Crystal  Symmetry  Case  Functional  Remark  Result
Ca$_{2}$CO$_{4}$  Pnma, No. 62  on the lattice of Ca2SiO4  r²SCAN+D3(BJ)  without LO-TO splitting  highest optical phonon frequency at Γ 986 cm-1
In$_{4}$As$_{2}$NP  Cm, No. 8  at 2 GPa  PBEsol  -  lowest optical-branch frequency at the BZ center (negative for an imaginary mode) 25.90 cm-1
GaAlSSe2  Cc  -1.5% biaxial strain in the (001) plane  PBEsol  -  lowest optical-branch frequency at the BZ center (negative for an imaginary mode) 61.67 cm-1
B20 RuSi  -  -2% biaxial strain in the (111) plane  PET-MAD-S 1.6 (machine-learned potential)  without LO-TO splitting  highest optical phonon frequency at Γ 423 cm-1